Calculated properties

1. surface obtained by adding 13.5 F atoms per nm² to pristine Si(100) with tilted dimers in p(2×2) order, one impact of a neutral 25 eV Ne atom, incident along the normal, aimed at a point 0.1 Å from the highest Si atom, on a line that passes 1.30 Å from F 0.8 Å above the top and 1.50 Å from F 0.6 Å above the top, slab at 0 K: PBEsol molecular dynamics (remark: not checked against measurements; one trajectory, not a mean) final translational energy E_f of scattered Ne 5.51 eV, Ne energy retention on reflection 22.0 %
2. Pca2_1 ZrO2 (010) slab in vacuum (6 cation layers), polar axis c, 2×1 cell, bare, doped with 1 Ge for Zr per 54 Å² cell, dopants in the middle layers: r²SCAN+rVV10 (remark: not checked against measurements) Ge doping energy ΔE with uptake of GeO2 (rutile) and release of ZrO2 (monoclinic) 0.278 eV per Ge, absolute change in vacuum-level offset upon doping 0.19 eV
3. zirconium segregated at the Cu(111)∥C-terminated 3C-SiC(-1-1-1) coincidence interface, substituting for Cu 0.6 Å from the interface plane, one solute atom per 0.72 nm², matched at 13:9 surface cells, rotated by 13.9°, SiC strained by -1.4% and -1.4%: r2SCAN (remark: not checked against measurements; an idealized interface, with no sites tried inside the SiC) solute binding energy relative to a substitutional site in bulk Cu, negative if bound -1.65 eV
4. amorphous SiO2 with an areal OH density of 4.1 groups/nm², reaction O-H* + O-NbF4* → (O)2NbF3* + HF (later ligand exchange; following O-H* + NbF5 → O-NbF4* + HF; the grafted Nb is bonded to one O and one OH of the surface), 1.45 nm² cell: HSE06-D3(BJ)//r²SCAN+rVV10 (remark: not checked against measurements; one patch of a glass that a learned potential made) reaction energy with products at infinite separation 1.30 eV, reaction energy to the separated products at the best site found 1.09 eV, ΔEr to the adsorbed product state, prior to desorption 1.09 eV, desorption energy of the gas-phase product 0.20 eV
5. an N vacancy near the interface of SiO2 on the polar faces of GaN, 0.7 Å into the GaN from interface 2, the N face, (000-1), of GaN against SiO2, at a site bonded to 3 Ga + 1 Si, Fermi level at the VBM of GaN, against N2 molecules: r2SCAN (remark: one site in one model; the defect moves or rebonds away from this site; includes a wider rearrangement of the stack; not checked against measurements) defect formation energy in charge state +3 -0.70 eV
6. β-Ga2O3 [C2/m], Li_{Ga} defect, charge 0, spin 1, on the Ga site with 4 O at a mean 1.84 Å, about C1 symmetry, nucleus: O with 3 Ga at 1.85 to 2.00 Å, 4.93 Å from the atom with the most spin: HSE06 integrated p spin density inside the atomic PAW sphere 0.110 electrons
7. an N vacancy with added H near the interface of Al2O3 on GaN(0001), 4.1 Å into the GaN from interface 1, the Ga face, (0001), of GaN against Al2O3: HISS (remark: one site in one model; the passivant doesn't stay bonded at the defect; its depth differs with its charge; not checked against measurements) H binding energy at fixed charge state q = +3 (free-atom reference, positive = bound) 1.87 eV, H BE w.r.t. isolated atom (Fermi level at GaN VB maximum, positive = bound) 2.68 eV
8. cubic GaP, (H_{i} + Mg_{Ga}) complex, charge 0, Cs symmetry, local vibrational mode: the 5th highest of 6, a bend or wag of H across its bond to P: r2SCAN (remark: the cell may be too small; may lie within the host's longitudinal optical band) fraction of the mode's kinetic energy localized on the defect's H atom 0.41, fraction of the mode's kinetic energy on a P atom 1.41 Å from the defect's H atom 0.21, higher of the kinetic energy distribution (KED) fractions for the 2 phosphorus atoms 2.39 Å from the defect's magnesium 0.04, fraction of the mode's kinetic energy on a P atom 2.39 Å from the defect's Mg atom (smaller fraction of 2 such atoms) 0.04, displacement angle θ relative to ⟨110⟩ (defect H) 0 deg
9. HfSiO4 glass, reaction Si-O + NH3 → Si-NH2 + H-O of one molecule with one Si-O bond, at one 1.62 Å bond picked as typical, with the attacked Si bonded to 4 O, and the leaving O to 2 Si at an angle of 133° to the bond: r²SCAN on r²SCAN+rVV10 geometries (remark: barely checked against measurements; a learned potential made the glass; other bonds change too; probably about 0.2 eV too low, to judge by coupled cluster on molecules; the search is unsure in glasses with a metal; a higher saddle may lie on the way; the search may have missed a lower form) transition-state energy relative to the gas-phase molecule and pristine glass 1.07 eV
10. amorphous In-Ga-Zn oxide (In:Ga:Zn = 2:3:1), Ga atom (bonded to 4 O; 2.82 Å from the defect) at interstitial H (charge +1; as a hydroxyl; nearest metals Ga at 2.5 Å, In at 2.6 Å, Zn at 2.7 Å, In at 2.8 Å and Ga at 2.8 Å): r2SCAN (remark: not checked against measurements; a learned potential made the glass; without the cell's charged background, about 0.2 eV higher per unit of positive charge; with the core hole its sign may differ) Ga 1s binding energy shift without final-state effects, relative to the Ga average in the defect-free film -0.03 eV, initial-state gallium 1s core-electron binding energy minus that of the same atom without the defect -0.03 eV
11. threefold-coordinated Si atom (O_3≡Si•) near the interface of SiO2 on Si(001) (model 2), 2.6 Å into the amorphous SiO2 from interface 1, total charge 0, reaction: Si• + NH3 → Si-NH2 + H: LC-ωPBE (remark: one path at one site in one model; the bonds that change differ from those named; the released atom ends up bonded, not free; only one step of a longer route, starting from an intermediate; not checked against measurements) reverse barrier 1.30 eV
12. aminated (001) face of monoclinic-phase HfO2 carrying 3.8 bridge-bonded NH2 and 3.8 bridge-bonded OH per square nanometer, after adsorbing 7.6 molecules of HF per square nanometer, removal of one surface atom as H2O(g), 1.05 nm² cell: RPBE//r²SCAN+rVV10 (remark: not checked against measurements; a rebuilt layer, which a real surface needn't reach; an upper bound; the starting surface has a lower form) E_removal (easiest site found, any ligands from the surface) 1.08 eV
13. Si_Hf point defect close to the interface of amorphous HfO2 on amorphous In3GaZn2O8, 2.5 Å into the amorphous HfO2 from interface 1, at a site bonded to 8 O: TASK (remark: one site in one model; one charge is only metastable; the glass itself may hold the carrier; involves a charge at which the stack's own anions bond to each other; the same calculation in HSE06 missed its lab check) (+2/+1) charge transition level above the VBM of amorphous In3GaZn2O8 -0.07 eV
14. zinc-blende BN, Cr_{B} defect, net spin 4 μB at charge -1 and 5 μB at charge -2: HISS + one-dimensional multiphonon theory with HSE06 coupling (remark: such values missed their lab check badly, and real capture can be far faster) electron trapping cross-section at 300 K, direct multiphonon mechanism, trap charge -1 before capture 8.2e-18 cm²
15. In2O3(111) (bixbyite, hydroxylated, bridging OH: 3.4 nm⁻²), surface In atom (bonded to 5 O; 1.4 Å below the adsorbate-free surface's top heavy atom) beside the adsorbed product of the step O-InMe2* + O3 → O-InMe(CH2-OOOH)* (earlier: InMe3 binds at O-H and loses Me as CH4), coverage 0.56 per nm²: r²SCAN+rVV10 (remark: the product may have lower forms) distance from In to its nearest bonded O neighbour 2.10 Å, longest In–O bond length 2.27 Å
16. amorphous In-Ga-Zn oxide (In:Ga:Zn = 1:4:1), O atom (neighbours Ga at 1.86 Å (which has 5 O), Ga at 1.86 Å (3 O); 3.15 Å from the defect) at an O vacancy (charge 0; the missing O was bonded to 3 Ga; nearest metals Ga at 1.5 Å, Ga at 1.7 Å, Ga at 2.5 Å, Ga at 3.3 Å and Ga at 3.5 Å): r²SCAN ΔSCF (remark: not checked against measurements; a learned potential made the glass) oxygen 1s core-level binding energy minus its mean value in the film without defects -0.60 eV
17. C2H5 adsorbed on Ru(0001) precovered with 0.6 cymene per nm², 1.59 nm² cell, cymene: p-cymene: optB88-vdW//rev-vdW-DF2 (remark: the same calculation in rev-vdW-DF2 missed its lab check on clean surfaces; the clean surface's cell may differ in width) adsorption energy relative to that on the clean surface (positive = destabilized) 0.06 eV
18. AlHI adsorbate on D0₂₃-type ZrAl3(110), Al termination: rev-vdW-DF2 (remark: this method missed its lab check) formation energy with respect to solid Al and gas-phase HI -1.90 eV
19. baddeleyite (ZrO2), (Mg_{Zr} + Hf_{Zr}) complex, charge 0, atom: O with 1 O at 1.49 Å, 1 Mg at 2.06 Å and 1 Zr at 2.22 Å, 2.1 Å from the defect: HSE06 ΔSCF on r²SCAN geometries (remark: such values missed their lab check) O 1s BE shift referenced to the same crystallographic site in the pristine host 2.28 eV, O 1s core-level binding energy shift relative to the average over O sites in the perfect crystal 2.03 eV
20. ordered Ge0.25Si0.75 [P-4m2], Ti_{Ge} defect, an ordered alloy, in the growth that favours it most, with chemical potentials relative to the elements of -1.66 eV for Ti and 0 eV for Ge: r²SCAN with HSE06 band edges (remark: not checked against measurements) ΔEf(q = -1) with the Fermi energy at the VBM 4.64 eV
21. the reaction COH* → CO* + H* on Ir(100): harmonic transition-state theory on rev-vdW-DF2 (remark: this method missed its lab check on barriers) log₁₀ of the forward rate constant kf (s⁻¹) at 200 °C 4.9, log₁₀ of the forward rate constant kf (s⁻¹) at 300 °C 6.2, log₁₀ of the forward rate constant kf (s⁻¹) at 400 °C 7.2, log10 of the reverse reaction rate per site in s⁻¹ at unit coverages and 300 °C -2.3
22. reaction Ru(CO)4* → Ru(CO)3* + CO* on Ru/Si-terminated CsCl-type RuSi(110) precovered with 4.1 I per nm², 0.97 nm² cell: harmonic transition-state theory on RPBE//rev-vdW-DF2 (remark: the saddle has no imaginary mode on a rigid slab; the saddle is mainly another motion than the bond's breaking; may be too fast, as any rise to the separated fragments isn't counted) log₁₀ of the forward rate constant kf (s⁻¹) at 200 °C 9.7, log₁₀ of the forward rate constant kf (s⁻¹) at 300 °C 10.2, log₁₀ of the forward rate constant kf (s⁻¹) at 400 °C 10.5, decadic logarithm of the reactive sticking coefficient at 300 °C in the absence of blocking by the layer -9.0
23. thermal ALD of Rh on Rh(100) from Rh(CH2CHCH2)3, then NH3, doses: 10 Pa for 2 s then 100 Pa for 10 s, with 5 s purges: a mean-field microkinetic model on r²SCAN+rVV10//rev-vdW-DF2 (worse than guessing on published processes) (remark: this model missed its lab check; the precursor already loosens a ligand as it lands; the model has no sink for the precursor's carbon, so any that stays limits growth; saturation is unsure, as dense layers rebuild the surface; no growth of Rh, with solid C favoured; that may be false, as this functional puts deposition too far uphill) net GPC (Rh, 100 °C) 0.00 atoms/nm², net GPC (Rh, 200 °C) 0.00 atoms/nm², net GPC (Rh, 300 °C) 0.00 atoms/nm², net GPC (Rh, 400 °C) 0.031 atoms/nm²
24. formation of [Zr(C7H5O2)(OH)3(H2O)2] and H2O from [Zr(OH)4(H2O)2] and C7H6O2 in aqueous solution, ligand, in any protonation state: benzoate: ωB97M-V/C-PCM//B3LYP-D4 with no outer waters (remark: not checked against measurements, and ωB97M-V/SMD's mean absolute error on binding constants is 9.3 log units) log K at 25 °C 5.6